Computed values

[WC] Cs2RbScF6 (Fm-3m) (remark: doubtful: it includes the strain energy of another functional's geometry): energy of mixing from Cs3ScF6 and Rb3ScF6 in the Fm-3m structure = -31.98 meV/atom
[WC] CsRb2ScF6 (Fm-3m) (remark: doubtful: it includes the strain energy of another functional's geometry): energy of mixing from Cs3ScF6 and Rb3ScF6 in the Fm-3m structure = 39.51 meV/atom